According to rev-vdW-DF2, the reaction Ru(tmm)(CO)3* → Ru(tmm)(CO)2* + CO* on Ru(10-11) (tmm: trimethylenemethane) (remark: this method puts whole depositions too far uphill) has a ΔE of reaction with adsorbates at infinite separation of -0.86 eV. At the RPBE//rev-vdW-DF2 level, CCHCHCHC* + O* → CCHCHCC* + OH* on Mo(110) (remark: not checked against measurements) shows a ΔE of reaction with adsorbates at infinite separation of 0.81 eV. At the HSE06-D3(BJ)//r2SCAN+rVV10 level, the reaction O-Hf(NEtMe)3* → O-Hf(NEtMe)(NMeCHMe)* + HNEtMe (hydrogen transfer between ligands; following O-H* + Hf(NEtMe)4 → O-Hf(NEtMe)3* + HNEtMe; the grafted Hf is bonded to one O and one OH of the surface) on α-cristobalite SiO2(101) surface with a single-silanol density of 4.9 nm⁻² (1.63 nm² cell) (remark: not checked against measurements; other bonds change too) shows an E_rxn to fully separated products of 1.84 eV, an E_rxn, adsorbed final state, no desorption of 0.62 eV and a desorption energy of the gas-phase product of 1.22 eV.